Crystal, Space group, Case, Method, Remark, Result
alpha-PbO2-type germania, -, "ruthenium-for-germanium substitution (Ru_Ge), 1-in-8 replacement", DFT (LDA), -, net spin magnetic moment per cell 2 μB; largest local spin magnetic moment μ_spin 1.318 μB
hcp iron, -, "substitutional aluminum atom (Al_Fe), 1-in-36 replacement", DFT-PBEsol, "doubtful: the cells may be in different spin or electronic states, so their differences needn't come from the stated change", net spin magnetic moment per cell 3.498 μB
ZrSnPtS6, Cm, "neutral zirconium vacancy (V_Zr), 36-atom host supercell", DFT (LDA), -, net spin magnetic moment per cell 0.000 μB; largest local spin magnetic moment μ_spin 0.000 μB
Ta4V2C3, P3m1, "manganese-for-tantalum substitution (Mn_Ta) (site 3 of 4), 1-in-16 replacement", r²SCAN+rVV10, doubtful, net spin magnetic moment per cell 2.408 μB
Ag6SiSO8, I41/amd, "selenium-for-silver substitution (Se_Ag) (5-fold site), 1-in-12 replacement", DFT-r2SCAN, -, net spin magnetic moment per cell 1 μB; largest local spin magnetic moment μ_spin 0.255 μB
gallium(II) sulfide, R-3m, "lithium-for-sulfur substitution (Li_S), 1-in-14 replacement", r²SCAN+D3(BJ), -, net spin magnetic moment per cell 0.999 μB; largest local spin magnetic moment μ_spin 0.101 μB
ordered Cd0.125Zn0.875O, Pmm2, "neutral zinc vacancy (V_Zn) (site 4 of 4), 32-atom host supercell", optB86b-vdW, "doubtful: the moment doesn't fit the electron count, so bands are partly filled on this k-mesh", net spin magnetic moment per cell 1.548 μB; largest local spin magnetic moment μ_spin 0.269 μB
zinc blende beryllium selenide, F-43m, "ruthenium-for-beryllium substitution (Ru_Be), 1-in-27 replacement", DFT-PBEsol, -, net spin magnetic moment per cell 2 μB; largest local spin magnetic moment μ_spin 1.077 μB
La3Fe5O12, Ia-3d, "Ca substituting for La, 1 in 12", r²SCAN+rVV10, -, net spin magnetic moment per cell 99 μB; largest local spin magnetic moment μ_spin 4.117 μB
Mg2Zn5Te7, Imm2, "neutral Mg vacancy, 28-atom cell", DFT (LDA), doubtful, net spin magnetic moment per cell 0.000 μB
Li2BaTiO4, I-42m, "neutral titanium-on-lithium antisite defect (Ti_Li), 32-atom host supercell", DFT-r2SCAN, -, net spin magnetic moment per cell 0.999 μB; largest local spin magnetic moment μ_spin 0.456 μB
GeNO2, Pm, "phosphorus-for-germanium substitution (P_Ge) (site 2 of 2), 1-in-8 replacement", HSE06+D3(BJ), doubtful, net spin magnetic moment per cell 0.000 μB; largest local spin magnetic moment μ_spin 0.000 μB
cadmium metastannate, R3c, "neutral fluorine in an interstitial position (F_i), 40-atom host supercell", DFT-PBEsol, -, net spin magnetic moment per cell 1 μB; largest local spin magnetic moment μ_spin 0.226 μB
RaMn2O3, C2/m, "Cr substituting for Mn, 1 in 12", DFT-PBEsol, -, net spin magnetic moment per cell 1 μB; largest local spin magnetic moment μ_spin 3.865 μB
LaSc2BiO6, Pmm2, "neutral Sc vacancy, 30-atom cell", DFT-r2SCAN, -, net spin magnetic moment per cell 1 μB; largest local spin magnetic moment μ_spin 0.565 μB
lead hafnate, R3c, "aluminum-for-lead substitution (Al_Pb), 1-in-6 replacement", DFT-r2SCAN, -, net spin magnetic moment per cell 1 μB; largest local spin magnetic moment μ_spin 0.173 μB
Sn5Si7, Pmm2, "Co substituting for Si (site 3 of 7), 1 in 14", DFT-r2SCAN, doubtful, net spin magnetic moment per cell 0.375 μB; largest local spin magnetic moment μ_spin 0.649 μB
MgZrTa2O8, P2, "neutral magnesium-on-tantalum antisite defect (Mg_Ta) (site 2 of 2), 24-atom host supercell", DFT-PBEsol, -, net spin magnetic moment per cell 3 μB; largest local spin magnetic moment μ_spin 0.569 μB
ordered Mg0.5Hg0.5S, I-42d, "arsenic-for-sulfur substitution (As_S), 1-in-16 replacement", DFT-r2SCAN, doubtful, net spin magnetic moment per cell 0.111 μB; largest local spin magnetic moment μ_spin 0.042 μB
half-Heusler TiPtGe, F-43m, "Rh substituting for Ti, 1 in 8", TASK, -, net spin magnetic moment per cell 1 μB; largest local spin magnetic moment μ_spin 0.650 μB
BaRhO6I, P312, "neutral H interstitial, 27-atom cell", DFT-PBEsol, -, net spin magnetic moment per cell 1 μB; largest local spin magnetic moment μ_spin 0.130 μB
rock salt cadmium selenide, -, "erbium-for-cadmium substitution (Er_Cd), 1-in-16 replacement", DFT-HSE06, -, net spin magnetic moment per cell 2.75 μB; largest local spin magnetic moment μ_spin 2.708 μB
AgAlS2, P3m1, "Zr substituting for Ag, 1 in 9", SOGGA, "doubtful: the moment doesn't fit the electron count, so bands are partly filled on this k-mesh", net spin magnetic moment per cell 2.564 μB; largest local spin magnetic moment μ_spin 0.857 μB
ScMnF5, C2/c, "neutral fluorine vacancy (V_F) (site 1 of 3), 28-atom host supercell", r²SCAN+rVV10, -, net spin magnetic moment per cell 19 μB; largest local spin magnetic moment μ_spin 4.336 μB